Computed values

amorphous InGaZnO4 (cooled at 270 K/ps), Zn atom (bonded to 3 O; to 4 O without the defect; 2.16 Å from the defect) at an O vacancy (charge 0; the missing O was bonded to 1 In, 1 Ga and 2 Zn; nearest metals Ga at 1.5 Å, In at 1.9 Å, Zn at 2.2 Å, Zn at 2.5 Å and In at 3.5 Å); LAK on r²SCAN geometries (remark: such values missed their lab check; a learned potential made the glass); ⁶⁷Zn quadrupole coupling constant (C_Q) 44.3 MHz
4H-SiC [P63mc], interstitial N, 4H polytype, charge +2, spin 1/2, about Cs symmetry, nucleus: C with 4 Si at 1.83 to 1.90 Å, 2.71 Å from the atom with the most spin, mean of 2 alike; r²SCAN on HSE06 geometries (remark: in a test radical the isotropic part was over 25% off the all-electron value); isotropic ¹³C hyperfine coupling constant 9.71 MHz; anisotropic ¹³C HFC A_aniso (A∥ = A_iso + 2A_aniso) 2.30 MHz
Si-I, substitutional F impurity (FSi), 1E20 defects/cm3 of charge +1, F relaxes away from the ideal site, phonon scattering by carriers not included; HSE06 (partly with r²SCAN force constants) + T-matrix and Boltzmann transport (remark: the same calculation in r2SCAN missed its lab check on dopants that give free carriers; from a small supercell, whose images affect the defect strongly; rough, as an atom is too loosely held to be harmonic; rough, as it relaxed to another structure than r2SCAN's; that move may be an artifact of one k-point; rough, as its distortion may be an artifact of one k-point); defect contribution to the mean phonon scattering rate at 1 THz 82 ns⁻¹; defect contribution to the mean phonon scattering rate at 1.5 THz 71 ns⁻¹; defect contribution to the mean phonon scattering rate at 2 THz 39 ns⁻¹; defect contribution to the mean phonon scattering rate at 3 THz 180 ns⁻¹; defect contribution to the mean phonon scattering rate at 4 THz 190 ns⁻¹; defect contribution to the mean phonon scattering rate at 6 THz 190 ns⁻¹
gas-phase reaction Ru(chd)(CO)2 + Si(OH)3(Si(OH)3) → Ru(Si(OH)3)2(chd)(CO)2, second reactant: a molecular model of an oxygen vacancy, which is an Si-Si bond; surface modeled: silica; chd: 1,3-cyclohexadiene; ωB97M-V//ωB97X-D3(BJ); transmission coefficient κ (Eckart tunneling, highest TS, 100 °C) 1; transmission coefficient κ (Eckart tunneling, highest TS, 200 °C) 1; transmission coefficient κ (Eckart tunneling, highest TS, 300 °C) 1; transmission coefficient κ (Eckart tunneling, highest TS, 400 °C) 1
a-In–Ga–Zn–O with cation ratio In:Ga:Zn = 3:1:1, O atom (bonded to 3 In and 1 Zn; 3.14 Å from the defect) at an O vacancy (charge 0; the missing O was bonded to 2 In and 2 Zn; nearest metals In at 1.8 Å, Zn at 2.0 Å, Zn at 2.1 Å, In at 2.4 Å and Zn at 3.2 Å); DFT-r2SCAN (remark: not checked against measurements; a learned potential made the glass; with the core hole its sign may differ); O 1s XPS binding energy shift (initial-state approximation) referenced to the mean of all O sites in the defect-free film -0.15 eV; defect-induced initial-state shift in the O 1s binding energy of the same atom 0.11 eV
gaseous RhF5I; ωB97X-D3(BJ) (remark: spin-contaminated; a ground state's spin is unsure); electric dipole moment 6.47 D
MgCu2-type SrAl2, r2SCAN-relaxed structure; DFT-PBEsol; specific Sharvin conductance, (001) plane 0.598 ×10¹⁵ S/m²; specific Sharvin conductance, (110) plane 0.576 ×10¹⁵ S/m²; specific Sharvin conductance, (111) plane 0.559 ×10¹⁵ S/m²
gas-phase dissociation Ru(CO)4(NMe3) → Ru(CO)3(NMe3) + CO; ωB97M-V//ωB97X-D3(BJ) (remark: not checked against measurements); D_0 1.14 eV
methylated a-SiO2 (SiOCH model) with 2.8 Si-CH3 and 1.4 OH per nm², reaction O-H* + Ru(PhEt)(Et-chd) → O-Ru(PhEt)(Et-chd·H)* (Ru(PhEt)(Et-chd) = (1-ethyl-1,4-cyclohexadiene)(ethylbenzene)ruthenium) at a full inhibitor layer of bis(dimethylamino)dimethylsilane (bound by SiMe2(NMe2)2 + H* → SiC4H12N* + C2H7N; 0.7 per nm²), surface cell area 1.45 nm²; ωB97M-V//r²SCAN+rVV10 (remark: not checked against measurements; one patch of a glass that a learned potential made; the slab may have a lower form); transition-state energy relative to the separated reactants 1.00 eV; activation barrier relative to the adsorbed state 1.83 eV; change in transition-state energy on inhibition, inhibited minus uninhibited, most favourable site on each surface 0.52 eV; E(adsorbed products) − E(separated reactants) -0.22 eV
CH3CH2C on the Al-terminated (100) surface of RuAl; rev-vdW-DF2 (remark: this method missed its lab check); reaction energy of formation from gaseous CH4 and gaseous H2 3.22 eV
conversion of In(OH)2(OGa(OH)2(H2O))(H2O) into Ga(OH)3(H2O) and InCl(OH)2(H2O) by reaction with HCl in water, pure water as a continuum only, non-dissociated solutes at 1 mol/L; LC-ωPBE-D3(BJ)/SMD//B3LYP-D4 (remark: checked against only a few measurements); reaction free energy at 25 °C -53.2 kJ/mol
atomic Cl adsorbed on zinc-blende ZnS(110), with one H2S for each top Zn, a third of them split into SH and H, 0.82 adsorbates per nm²; rev-vdW-DF2//r²SCAN+rVV10 (remark: not checked against measurements; the surface is metastable, as it has a lower form; at best metastable, as a reacted form is lower in r2SCAN+rVV10); ΔE_ads (negative means binding) -1.44 eV; E_ads (vs. ½ Cl2) -0.03 eV
alpha-Al2O3 [R-3c], Fe dopant on an Al site (FeAl), charge 0, spin 5/2, about C3 symmetry, nucleus: Al with 6 O at 1.86 to 1.97 Å, 2.71 Å from the atom with the most spin; DFT-HSE06 (remark: the isotropic part lacks core polarization); isotropic component of the aluminum-27 hyperfine interaction -0.15 MHz; b(²⁷Al) = (A_∥ − A_iso)/2 0.90 MHz
CH2(ads) on freestanding ML-MoS2, molecular adsorption, coverage 0.72 nm⁻²; ωB97M-V//r²SCAN+rVV10 (remark: not checked against measurements); ΔE_ads (negative means binding) -1.75 eV
the gas-phase dissociative electron attachment e⁻ + AsH(NH2) → AsH⁻ + NH2; r²SCAN-D4//ωB97X-D3(BJ) (remark: not checked against measurements); thermochemical reaction threshold ΔE(0 K) 1.60 eV
YNiGa4 [Cmcm], a < c < b; DFT-r2SCAN; unit-cell edge length a 4.064 angstrom; unit-cell parameter b 15.192 angstrom; c 6.535 angstrom